{"compound": "Ga1 In3 P4", "space_group": "Pm", "method": "MACE-MPA-0+D3(BJ) (machine-learned potential)", "formation energy [eV per atom]": -0.2}
{"compound": "B4 N3 Sb1", "space_group": "P-6m2", "method": "PBE+D3(BJ)", "cell volume per atom [A^3/atom]": 13}
{"compound": "Si4 Ti3 V1", "space_group": "Pmmm", "system": "biaxially strained by +1% in the (001) plane, cell otherwise fixed", "method": "PBEsol", "density of states N(E) averaged over approximately EF ± 0.2 eV [states/eV per atom]": 0.645, "E_strain [meV atom⁻¹]": 2.749, "avg. in-plane stress (+ = tension) [GPa]": 2.981}
{"compound": "CuGaSSe", "space_group": "Cc", "method": "PBE", "lattice constant a [angstrom]": 7.835, "cell length b [angstrom]": 7.837, "lattice parameter c [angstrom]": 6.722, "calculated density [g/cc]": 4.816, "mean nearest-neighbour (NN) spacing [angstrom]": 2.352, "∠(a, c) of the conventional cell [degrees]": 125.3}